(101) surface of α-cristobalite SiO2 with a single-silanol density of 4.9 nm⁻², etch step (*NH)Si(CH3)3 + H2O(g) → *NH2 + Si(CH3)3(OH)(g) (H2O breaking the last Si-N back bond), 1.63 nm² cell | rev-vdW-DF2//r2SCAN+rVV10 (remark: r2SCAN+rVV10 missed its lab check on barriers; a lower path may exist) | E_a (from the adsorbed state) 1.17 eV | TS energy relative to isolated reactants 0.51 eV | E_a,rev (from adsorbed products) 0.98 eV
Ge(111), with one F on each top Ge atom, etch step (*Ge)GeF3 + H2O(g) → *GeH + GeF3(OH)(g) (H2O breaking the last Ge-Ge back bond; once the site has reacted with 2 F2), 1.25 nm² cell | r2SCAN+rVV10 (remark: this method missed its lab check on barriers; a higher saddle may lie on the way; an adsorbed atom starts beneath the surface; other bonds change too) | E_a (from the adsorbed state) 0.95 eV | TS energy relative to isolated reactants 0.09 eV | overall activation barrier including desorption (largest uphill energy difference from any state to a later one) 1.02 eV